Simulation summary

Crystal & System & Functional & Remark & Result \\
\hline
gaseous SiH3O & name: siloxy radical & ωB97M-V without VV10//ωB97X-D3(BJ) & - & dipole moment μ 1.67 D \\
free pair of neutral chromium and osmium atoms & for the lowest state found, signed by the polarity of the osmium end & scalar-relativistic r2SCAN & - & electric dipole moment μ(r = 1.3 Å) -0.17 D; electric dipole moment μ(r = 1.4 Å) -0.19 D; electric dipole moment μ(r = 1.5 Å) -0.21 D; electric dipole moment μ(r = 1.6 Å) -1.44 D; electric dipole moment μ(r = 1.8 Å) -0.94 D; electric dipole moment μ(r = 2 Å) -1.65 D \\
free pair of neutral vanadium and silver atoms & for the lowest state found, signed by the polarity of the silver end & scalar-relativistic r2SCAN & - & electric dipole moment μ(r = 0.25 Å) 0.34 D; electric dipole moment μ(r = 0.3 Å) 1.20 D; electric dipole moment μ(r = 0.35 Å) 1.98 D; electric dipole moment μ(r = 0.4 Å) 1.44 D; electric dipole moment μ(r = 0.45 Å) -1.97 D; electric dipole moment μ(r = 0.5 Å) -2.01 D \\
free pair of neutral beryllium and lanthanum atoms & for the lowest state found, signed by the polarity of the lanthanum end & scalar-relativistic r2SCAN & - & electric dipole moment μ(r = 0.125 Å) 1.79 D; electric dipole moment μ(r = 0.15 Å) 2.11 D; electric dipole moment μ(r = 0.2 Å) 2.15 D; electric dipole moment μ(r = 0.25 Å) 2.08 D; electric dipole moment μ(r = 0.3 Å) 2.03 D; electric dipole moment μ(r = 0.35 Å) 1.88 D \\
free pair of neutral boron and selenium atoms & for the lowest state found, signed by the polarity of the selenium end & scalar-relativistic r2SCAN & - & electric dipole moment μ(r = 0.35 Å) -1.01 D; electric dipole moment μ(r = 0.4 Å) -1.78 D; electric dipole moment μ(r = 0.45 Å) -0.88 D; electric dipole moment μ(r = 0.5 Å) -0.65 D; electric dipole moment μ(r = 0.6 Å) -0.49 D; electric dipole moment μ(r = 0.7 Å) 0.34 D \\
free pair of neutral scandium and rubidium atoms & for the lowest state found, signed by the polarity of the rubidium end & scalar-relativistic r2SCAN & - & electric dipole moment μ(r = 2 Å) 3.17 D; electric dipole moment μ(r = 2.2 Å) 4.25 D; electric dipole moment μ(r = 2.4 Å) 5.07 D; electric dipole moment μ(r = 2.6 Å) 5.59 D; electric dipole moment μ(r = 2.8 Å) 5.98 D; electric dipole moment μ(r = 3 Å) 6.34 D \\
gaseous dmp & name: 3-dimethylaminopropyl radical & ωB97M-V without VV10//ωB97X-D3(BJ) & - & dipole moment μ 0.82 D \\
gaseous Ir(O2CH) & name: (formato)iridium & ωB97M-V without VV10//ωB97X-D3(BJ) & a ground state's spin is unsure & dipole moment μ 1.31 D \\
gaseous TaF5(NHMe2) & - & PBE0-D3(BJ) & - & μ 5.21 D; HOMO eigenvalue -9.53 eV; calculated E$_{gap}$ (HOMO-LUMO) 7.99 eV; E$_{ZPVE}$ 282.8 kJ/mol; standard entropy S° at 298 K 456 J/(mol K); strongest infrared absorption peak, harmonic wavenumber 636 cm^-1 \\
gaseous MgCpBr & - & PBE0-D3(BJ) & - & μ 2.96 D; HOMO eigenvalue -7.30 eV; calculated E$_{gap}$ (HOMO-LUMO) 6.42 eV; E$_{ZPVE}$ 223.1 kJ/mol; standard entropy S° at 298 K 344 J/(mol K); strongest infrared absorption peak, harmonic wavenumber 810 cm^-1 \\
gaseous GaCl3(PMe3) & name: trichloro(trimethylphosphine)gallium & ωB97M-V without VV10//ωB97X-D3(BJ) & - & dipole moment μ 8.21 D \\
gaseous Mo(NMe2)3 & name: tris(dimethylamido)molybdenum & ωB97M-V without VV10//ωB97X-D3(BJ) & - & dipole moment μ 0.00 D \\
free pair of neutral boron and barium atoms & for the lowest state found, signed by the polarity of the barium end & scalar-relativistic r2SCAN & - & electric dipole moment μ(r = 0.45 Å) 3.23 D; electric dipole moment μ(r = 0.5 Å) 2.99 D; electric dipole moment μ(r = 0.6 Å) 0.56 D; electric dipole moment μ(r = 0.7 Å) -0.88 D; electric dipole moment μ(r = 0.8 Å) 0.22 D; electric dipole moment μ(r = 0.9 Å) 0.85 D \\
gaseous Ti(C4H9O)(C6H6NO)2(OiPr) (C4H9O has SMILES CC(C)C[O-], C6H6NO has SMILES [O-]Cc1ccccn1) & from the crystal with space group P21/c, 4 formula units per primitive cell & rev-vdW-DF2 & - & μ 7.46 D; average Ti-O bond distance 1.886 Å; average Ti-N bond distance 2.274 Å \\
gaseous InOCl & name: chlorooxoindium & ωB97M-V without VV10//ωB97X-D3(BJ) & - & dipole moment μ 3.40 D \\
gaseous Ir(cyclo[CH2CHCHCHCHCH])(MeCp) & - & ωB97X-D3(BJ) & - & μ 1.34 D \\
gaseous Rh(hfac)(C2H4)2 & from the crystal with space group Pnma, 4 formula units per primitive cell & rev-vdW-DF2 & - & μ 2.53 D; lowest harmonic frequency 14 cm^-1; average Rh-O bond distance 2.049 Å; average Rh-C bond distance 2.121 Å \\
an isolated pair of neutral O and F atoms & lowest electronic state found, positive if the F end is positive & scalar-relativistic r2SCAN & the basis may hold a barely bound electron too tightly & electric dipole moment μ(r = 0.7 Å) 2.84 D \\
gaseous Al(acac)Cl2 & acac: acetylacetonate & ωB97X-D3(BJ) & - & μ 7.40 D \\
gaseous InH2I & name: dihydridoiodoindium & ωB97M-V without VV10//ωB97X-D3(BJ) & - & dipole moment μ 2.15 D \\
gaseous Co(vtms)(CO)2(NO) & vtms: vinyltrimethylsilane & PBE0-D3(BJ) & - & μ 2.21 D; HOMO eigenvalue -6.53 eV; calculated E$_{gap}$ (HOMO-LUMO) 4.82 eV; E$_{ZPVE}$ 471.9 kJ/mol; standard entropy S° at 298 K 568 J/(mol K); strongest infrared absorption peak, harmonic wavenumber 1884 cm^-1 \\
gaseous Ba(thd)2 & thd: 2,2,6,6-tetramethyl-3,5-heptanedionato & PBE0-D3(BJ) & - & μ 0.07 D; HOMO eigenvalue -6.22 eV; calculated E$_{gap}$ (HOMO-LUMO) 5.18 eV; E$_{ZPVE}$ 1475.8 kJ/mol; standard entropy S° at 298 K 861 J/(mol K); strongest infrared absorption peak, harmonic wavenumber 1634 cm^-1 \\
gaseous Ti(C14H24N)(C7H7) (C14H24N has SMILES Cc1c(C(C)(C)C)[n-]c(C(C)(C)C)c1C, C7H7 has SMILES C1=CC=C[CH-]C=C1) & from the crystal with space group P212121, 4 formula units per primitive cell, hypothetical packing copied from the Zr analogue & rev-vdW-DF2 & - & μ 2.75 D; average Ti-N bond distance 2.189 Å; average Ti-C bond distance 2.263 Å \\
free pair of neutral calcium and tungsten atoms & for the lowest state found, signed by the polarity of the tungsten end & scalar-relativistic r2SCAN & - & electric dipole moment μ(r = 2.2 Å) -4.24 D; electric dipole moment μ(r = 2.4 Å) -0.98 D; electric dipole moment μ(r = 2.6 Å) -1.12 D \\
free pair of neutral nitrogen and scandium atoms & for the lowest state found, signed by the polarity of the scandium end & scalar-relativistic r2SCAN & the basis may hold a barely bound electron too tightly & electric dipole moment μ(r = 0.5 Å) -1.04 D \\
gaseous MoCl5(OMe2) & - & PBE0-D3(BJ) & - & μ 4.84 D; HOMO eigenvalue -7.35 eV; calculated E$_{gap}$ (HOMO-LUMO) 2.47 eV; E$_{ZPVE}$ 234.7 kJ/mol; standard entropy S° at 298 K 513 J/(mol K); strongest infrared absorption peak, harmonic wavenumber 396 cm^-1 \\
gaseous GeCl3(OAc) & name: (acetato)trichlorogermane & ωB97M-V without VV10//ωB97X-D3(BJ) & - & dipole moment μ 2.41 D \\
gaseous MoO(OH)F2I & - & ωB97X-D3(BJ) & - & μ 2.67 D \\
gaseous RuH(CH3)(CO)2 & - & ωB97X-D3(BJ) & - & μ 2.28 D \\
gaseous AgCl(NH3) & - & PBE0-D3(BJ) & - & μ 9.54 D; HOMO eigenvalue -6.81 eV; calculated E$_{gap}$ (HOMO-LUMO) 5.35 eV; E$_{ZPVE}$ 103.6 kJ/mol; standard entropy S° at 298 K 303 J/(mol K); strongest infrared absorption peak, harmonic wavenumber 1198 cm^-1 \\
free pair of neutral indium and tellurium atoms & for the lowest state found, signed by the polarity of the tellurium end & scalar-relativistic r2SCAN & - & electric dipole moment μ(r = 2.4 Å) -2.80 D \\
free pair of neutral argon and cadmium atoms & for the lowest state found, signed by the polarity of the cadmium end & scalar-relativistic r2SCAN & - & electric dipole moment μ(r = 0.7 Å) 1.18 D; electric dipole moment μ(r = 0.8 Å) 1.07 D; electric dipole moment μ(r = 0.9 Å) -0.06 D; electric dipole moment μ(r = 1 Å) -1.16 D; electric dipole moment μ(r = 1.1 Å) -2.14 D; electric dipole moment μ(r = 1.2 Å) -2.98 D \\